DFT results

r²SCAN run on Al2GaIr2NiZr3 (Amm2, No. 38) finished: states at the Fermi level = 0.41 per eV per atom
r²SCAN run on intermetallic V4Rh4Ir5 (I4/m, No. 87) finished: states at the Fermi level = 0.83 per eV per atom
r²SCAN run on intermetallic NiPt (I4/mmm, No. 139) finished: states at the Fermi level = 0.83 per eV per atom
r²SCAN run on Sc6RhAl5 (Cmmm) finished: states at the Fermi level = 0.35 per eV per atom
r²SCAN run on skutterudite Co4SrSb12 finished: states at the Fermi level = 0.33 per eV per atom
r²SCAN run on Sc5IrPt2In2 (P4/mbm) finished: states at the Fermi level = 0.63 per eV per atom
r²SCAN run on intermetallic LaSn4 (Imma, No. 74) finished: states at the Fermi level = 0.41 per eV per atom
r²SCAN run on intermetallic LaNi2RuGa4 (R-3m, No. 166) finished: states at the Fermi level = 0.48 per eV per atom
r²SCAN run on barium palladium iridium oxide (Ba2PdIr3O12) (R-3m, No. 166) finished: states at the Fermi level = 0.29 per eV per atom
r²SCAN run on intermetallic CaMg2Ga4 (C2/c, No. 15) finished: states at the Fermi level = 0.32 per eV per atom
r²SCAN run on Ag5Al (Pmmn) finished: states at the Fermi level = 0.31 per eV per atom
r²SCAN+rVV10 run on Y6SbAs3Se2 (C2/m, No. 12) finished: states at the Fermi level = 0.29 per eV per atom
r²SCAN run on intermetallic Ni2RuIr (I-4m2, No. 119) finished: states at the Fermi level = 0.87 per eV per atom
r²SCAN run on CoPd3 (Pm-3m) finished: states at the Fermi level = 0.84 per eV per atom
r²SCAN run on intermetallic Ca2Pt2Zn3 (C2/m, No. 12) finished: states at the Fermi level = 0.45 per eV per atom
r²SCAN run on intermetallic MgIn3Sn (P2_1/c, No. 14) finished: states at the Fermi level = 0.40 per eV per atom
r²SCAN run on CoScBC (P4/nmm, No. 129) finished: states at the Fermi level = 0.43 per eV per atom
r²SCAN run on intermetallic DyCr4Al8 (I4/mmm, No. 139) finished: states at the Fermi level = 0.28 per eV per atom
r²SCAN run on YZrS (P4/nmm) finished: states at the Fermi level = 0.43 per eV per atom
r²SCAN run on AgBa2O2F2 (I4/mmm, No. 139) finished: states at the Fermi level = 0.085 per eV per atom
r²SCAN run on Cu2TiIn (P63/mmc) finished: states at the Fermi level = 0.40 per eV per atom
r²SCAN run on tantalum vanadium carbide (TaV5C6) (C2/m, No. 12) finished: states at the Fermi level = 0.42 per eV per atom
r²SCAN run on La5PtIn2 (Pbam) finished: states at the Fermi level = 1.03 per eV per atom
r²SCAN run on gamma-Ga finished: states at the Fermi level = 0.29 per eV per atom
r²SCAN+rVV10 run on lanthanum zinc phosphide (La2ZnP) (Cmcm, No. 63) finished: states at the Fermi level = 0.77 per eV per atom
r²SCAN+rVV10 run on lanthanum telluride (La5Te6) (C2/m, No. 12) finished: states at the Fermi level = 0.53 per eV per atom
r²SCAN run on intermetallic FePd5Pt2 (Pbam, No. 55) finished: states at the Fermi level = 0.86 per eV per atom
r²SCAN+rVV10 run on La2Y2CBi2 (I4/mmm) finished: states at the Fermi level = 0.76 per eV per atom
r²SCAN run on SnGaPdIrSr (P4/nmm, No. 129) finished: states at the Fermi level = 0.45 per eV per atom
r²SCAN+rVV10 run on cobalt tantalum telluride (Co2TaTe6) (C2/m, No. 12) finished: states at the Fermi level = 0.22 per eV per atom
r²SCAN run on intermetallic CoIn4 (Im-3m, No. 229) finished: states at the Fermi level = 0.48 per eV per atom
r²SCAN run on filled skutterudite Ru4CeAs12 finished: states at the Fermi level = 0.049 per eV per atom